Computed values

With r²SCAN, we obtain for K3As [P63/mmc] an ε_∞ (r2SCAN) of 6.21.
With r²SCAN+U, we obtain for MnTaO3F [P21] a degree of spin polarisation of a current flowing in the best direction of 0.0 %, a maximum altermagnetic spin splitting of 0.00 eV, an average AM spin splitting of 0.000 eV and an energy of the lowest non-altermagnetic order relative to the lowest altermagnetic order of -1.1 meV per magnetic atom.
With HSE, we obtain for Bi2WO6 (BWO) [Aea2] a calculated minimum direct band gap of 3.31 eV.
Calculations on BaAgFeIrO6 [R3] with r²SCAN+U yield a D_calc of 7.99 g/cc and a ΔE vs. competing phases of 88 meV atom⁻¹.
With HSE, we obtain for LiFeTcO4 [Imma] an E_f of -1.8 eV atom⁻¹.
Calculations on TlSb2AsTe2 [P-3m1] with r²SCAN+rVV10 yield a D_calc of 7.21 g/cc, a ΔE vs. competing phases of 54 meV atom⁻¹, a crystal binding energy relative to isolated atoms of 2.78 eV atom⁻¹ and a density of states at the Fermi level of 0.01 per eV per atom.
Calculations on Mn5Au3Ga [C2] with r²SCAN yield a net magnetic moment μ of 0.0 μB/atom.
Calculations on Ni8Zn [I4/mmm] with r²SCAN yield a net magnetic moment μ of 0.5 μB/atom.